Computed values

| formula | symmetry | system | method | remark | work function [eV] |
|---|---|---|---|---|---|
| Pd3IrAs8 | R-3, No. 148 | (0001)-oriented surface, thickness t = 3.5 Å | hybrid DFT (HSE06) | doubtful: the cells may differ in a second way, such as a distortion that only some of them made, so their differences needn't come from the stated change | 4.96 |
| Mo5Ti3 | C2/m, No. 12 | (010)-oriented surface, thickness t = 9.0 Å | hybrid DFT (HSE06) | - | 4.67 |
| ordered Ca3Ga0.5Al0.5 | - | (100) thin film, film thickness ca. 13 Å, Miller indices {110} in the underlying tetragonal lattice, In substitution at the outermost Al positions | HISS+SOC | - | 3.02 |
| SrRh2SiAs | I4mm | (100) surface, 4.1 Å film | hybrid DFT (HSE06) | - | 3.94 |
| SnNi5Se2 | I4/mmm, No. 139 | two-dimensional (2D) nanosheet, number of layers: 1 | TM | - | 4.74 |
| MoTiC2 | R-3m, No. 166 | (10-10)-oriented surface, thickness t = 5.3 Å | DFT-LDA | - | 4.44 |
| AgCaSr | C2/m, No. 12 | (001)-oriented surface, thickness t = 7.2 Å | hybrid DFT (HSE06) | - | 2.78 |
| Zn3FeSc4 | P4/mmm, No. 123 | (110)-oriented surface, thickness t = 4.5 Å | hybrid DFT (HSE06) | - | 3.41 |
| Sn3Ni2IrLa3 | P-62m, No. 189 | (10-10)-oriented surface, thickness t = 6.4 Å | DFT (r2SCAN) | - | 2.56 |
| Ti2Hf2N3 | C2/m, No. 12 | (001)-oriented surface, thickness t = 5.1 Å | r²SCAN+rVV10+SOC | - | 3.66 |
| Ca2ZnGa6 | C2/m | (110) surface, 5.0 Å film | DFT (r2SCAN) | - | 2.76 |
| NiHfGe2 | Pmn21, No. 31 | (100)-oriented surface, thickness t = 3.9 Å | DFT (r2SCAN) | - | 4.96 |